Calculated properties

tetragonal ordered CdS0.25Se0.5Te0.25 (I-4, no. 82) | Stillinger-Weber (force field) | elastic constant C44 34.08 GPa | highest phonon frequency at q = 0 for the cell used in the calculation 342.8 1/cm | isotropic Poisson ratio (VRH) 0.262 | polycrystalline longitudinal elastic wave velocity vl 4.043 km s⁻¹ | polycrystalline transverse sound velocity 2.296 km s⁻¹ | θD from elastic constants 249.0 K
rhombohedral Ni3ZnY2 (R-3m, no. 166) | PET-OMat-S (machine-learned potential) | elastic constant C44 22.96 GPa | isotropic Poisson ratio (VRH) 0.340 | polycrystalline longitudinal elastic wave velocity vl 4.577 km s⁻¹ | polycrystalline transverse sound velocity 2.256 km s⁻¹ | θD from elastic constants 298.1 K
rhombohedral Y3In2Sc2N7 (R3m, no. 160) | PET-OMat-S (machine-learned potential) | elastic constant C44 80.35 GPa | isotropic Poisson ratio (VRH) 0.259 | polycrystalline longitudinal elastic wave velocity vl 6.887 km s⁻¹ | polycrystalline transverse sound velocity 3.928 km s⁻¹ | θD from elastic constants 548.5 K
Nb2VZn (P4/mmm) | MACE-MPA-0 (machine-learned potential) | elastic constant C44 33.63 GPa | isotropic Poisson ratio (VRH) 0.386 | polycrystalline longitudinal elastic wave velocity vl 4.915 km s⁻¹ | polycrystalline transverse sound velocity 2.119 km s⁻¹ | θD from elastic constants 283.1 K
MgGeN2 (I-42d) | MACE-MPA-0 (machine-learned potential) | elastic constant C44 134.5 GPa | isotropic Poisson ratio (VRH) 0.271 | polycrystalline longitudinal elastic wave velocity vl 7.683 km s⁻¹ | polycrystalline transverse sound velocity 4.304 km s⁻¹ | θD from elastic constants 620.3 K
LiZn2AlO4 (I-42m) | rigid-ion Morse (force field) | elastic constant C44 72.47 GPa | isotropic Poisson ratio (VRH) 0.373 | polycrystalline longitudinal elastic wave velocity vl 6.617 km s⁻¹ | polycrystalline transverse sound velocity 2.976 km s⁻¹ | θD from elastic constants 452.4 K
scheelite-type KTcO4 (I41/a) | PET-OMAD-S (machine-learned potential) | elastic constant C44 11.89 GPa | isotropic Poisson ratio (VRH) 0.291 | polycrystalline longitudinal elastic wave velocity vl 3.315 km s⁻¹ | polycrystalline transverse sound velocity 1.799 km s⁻¹ | θD from elastic constants 233.1 K
trigonal Al2Ga3InP6 (P3m1, no. 156) | GFN1-xTB (tight binding) | elastic constant C44 28.62 GPa | isotropic Poisson ratio (VRH) 0.289 | Vickers hardness HV from an empirical formula 5.243 GPa | polycrystalline longitudinal elastic wave velocity vl 5.823 km s⁻¹ | polycrystalline transverse sound velocity 3.172 km s⁻¹ | θD from elastic constants 372.6 K
cubic InCoRuSc (F-43m, no. 216) | GAM | elastic constant C44 85.28 GPa | isotropic Poisson ratio (VRH) 0.270 | polycrystalline longitudinal elastic wave velocity vl 5.228 km s⁻¹ | polycrystalline transverse sound velocity 2.936 km s⁻¹ | θD from elastic constants 383.8 K
hexagonal SnCuZr (P63mc, no. 186) | PET-OMAD-S (machine-learned potential) | elastic constant C44 77.76 GPa | isotropic Poisson ratio (VRH) 0.255 | polycrystalline longitudinal elastic wave velocity vl 4.861 km s⁻¹ | polycrystalline transverse sound velocity 2.788 km s⁻¹ | θD from elastic constants 350.1 K
rhombohedral Na2RbAs (R-3m, no. 166) | GGA-PBEsol | elastic constant C44 8.01 GPa | isotropic Poisson ratio (VRH) 0.191 | polycrystalline longitudinal elastic wave velocity vl 3.021 km s⁻¹ | polycrystalline transverse sound velocity 1.867 km s⁻¹ | θD from elastic constants 196.7 K
tetragonal ordered Cd0.5Zn0.5O (P-4m2, no. 115) | DFT-LDA | elastic constant C44 36.81 GPa | isotropic Poisson ratio (VRH) 0.413 | polycrystalline longitudinal elastic wave velocity vl 5.105 km s⁻¹ | polycrystalline transverse sound velocity 1.966 km s⁻¹ | θD from elastic constants 281.1 K